Computed values

the gas-phase ligand exchange CrO2Cl2 + BH3 → CrH(O)2Cl + BH2Cl / CCSD(T)//ωB97X-D3(BJ) (remark: not checked against measurements; a species has a lower, rearranged form) / reaction enthalpy at 298 K: -14.8 kJ/mol
additional Sb atom in porous low-k organosilicate (SiCOH) containing two CH3 groups for every three Si, defect charge 0, energetically preferred site of each cell, arithmetic mean over cells / r2SCAN+rVV10 on r2SCAN geometries (remark: not checked against measurements; the glass is a bond-switching model) / solution energy (against bulk Sb): 2.07 eV / solution energy (against a free Sb atom): -0.72 eV
OH-terminated amorphous SiO2 (4.1 OH nm⁻²), reaction C4H10O3P* + H2 → BuPO3H2 + H* at a full inhibitor layer of butylphosphonic acid (bound by BuPO3H2 + OH* → PC4H10O3* + H2O; 3.4 per nm²), 10 Pa gas pressure, 1.45 nm² cell / transition-state theory on HSE06-D3(BJ)//r2SCAN+rVV10 (remark: r2SCAN+rVV10 missed its lab check on layers' densities and losses; one patch of a glass that a learned potential made; the slab has a lower form) / Arrhenius activation energy of the reaction from the adsorbed state (250 °C): 1.40 eV / log10 of the rate constant of the reaction from the adsorbed state in s⁻¹ (250 °C): -4.3 / log10 of the reverse rate constant in s⁻¹ (250 °C): 3.9 / Arrhenius activation energy of desorption of the gaseous product (250 °C): 1.34 eV / log10 of the rate constant of desorption of the gaseous product in s⁻¹ (250 °C): 6.5 / log10 of the reaction probability per collision (250 °C): -17.1
hydroxylated α-Al2O3(0001) with a bridging OH density of 15.3 nm⁻², band of the bend of OH bonded to two Al (the 4th highest in wavenumber of 5 such; one mode per cell) at the reacting site after the step O-H* + MoCl5 → O-MoCl4* + HCl, cell covering 1.4 square nanometres / GGA-PBEsol (remark: such values missed their lab check in r2SCAN+rVV10; the product may have lower forms) / harmonic wavenumber: 822 cm-1
gas-phase reaction InF → In + F / PBE0-D3(BJ) / In-F distance to the leaving ligand in the reactant: 1.995 Å / total Wiberg-Mayer bond order to the leaving ligand: 0.65 / relaxed force constant of the bond that breaks: 265 N/m / Bader charge on the leaving ligand in the reactant: -0.78 e / electronic dissociation energy to unrelaxed fragments: 527 kJ/mol
OH-terminated m-ZrO2(-111) (4.5 bridging OH nm⁻²), surface Zr atom (bonded to 6 O, and to S of the adsorbate; 1.2 Å below the adsorbate-free surface's top heavy atom) beside reacted MeSH (split into CH3S (on Zr) and H (on O)), surface coverage 0.75 nm⁻² / r2SCAN on r2SCAN+rVV10 geometries (remark: other products may be lower) / Bader charge of Zr (ground state): 2.61 e / Bader charge of Zr (with the core hole, counting its charge): 2.59 e
gas-phase reaction Si(CH3)3(OCH(CH2N(CH3)2)(CH3)) → CH3CHCHN(CH3)CH3 + Si(CH3)3(OH) / r2SCAN-D4//PBE0-D3(BJ) (remark: not checked against measurements) / reaction enthalpy at 298 K: 32.7 kJ/mol
m-phase HfO2(001) film between TiN(111) contacts, model's 58 O atoms bonded to three Hf in the monoclinic HfO2(001) in a stack / PBEsol on r2SCAN geometries (remark: atoms' shifts narrowly missed their lab check; one small model of the interface; the shift's zero is unsure by a few tenths of an eV) / mean initial-state O 1s binding-energy shift (relative to the mean line 3 to 5.5 Å from the metal in the monoclinic HfO2(001)): -0.28 eV / lowest initial-state O 1s binding-energy shift (relative to the mean line 3 to 5.5 Å from the metal in the monoclinic HfO2(001)): -0.60 eV / highest initial-state O 1s binding-energy shift (relative to the mean line 3 to 5.5 Å from the metal in the monoclinic HfO2(001)): 0.01 eV